First-principles data

CaCu8K22O16 (C2)
functional: r2SCAN+U
shear modulus μ: 13 GPa
E: 35 GPa